Formula	Case	Theory	Remark	Result
gaseous Ir(MeCp)(chd)⁻	doublet, rearranged, anion of: (1,3-cyclohexadiene)(methylcyclopentadienyl)iridium	ωB97X-D3(BJ)	the ion is at best metastable	ZPE 6.369 eV
an adlayer of CN on Si-terminated HfSi(210) (axes b < c < a)	1.07 nm² cell	r²SCAN+rVV10//rev-vdW-DF2	not checked against measurements; at best metastable in rev-vdW-DF2; lies above a mixture of thinner and denser layers in rev-vdW-DF2	average formation energy ΔE_form per adsorbed species at 8.4 adsorbates/nm², with gaseous CH4, NH3 and H2 as references 2.86 eV
one As-for-Si substitution 1.5 Å deep in IrSi(011) with Si termination	axes b < a < c	rev-vdW-DF2	-	height of the arsenic atom over the uppermost atoms of the pristine surface -1.51 Å; As offset from the lattice site 0.19 Å; nearest-neighbor As–Ir distance 2.49 Å; nearest-neighbor As–Si distance 2.67 Å; net charge on arsenic (Bader partitioning) 0.24 e; maximal displacement magnitude among host atoms 0.27 Å
polar Pca2₁ Hf0.5Zr0.5O2 containing Sb on 18.8% of cation sites together with compensating O-site vacancies on 4.69% of O sites	stress-free, one quasi-random Hf13Zr13Sb6O61 cell, uniform polarization reversal with oxygen crossing the cation planes, through Pbcm	LDA	the same calculation in r2SCAN+rVV10 missed its lab check; real films switch at far lower fields	homogeneous-switching coercive field from the path's steepest slope, forward 15.9 MV/cm; ideal coercive field from the steepest point of the switching energy profile, backward 12.7 MV/cm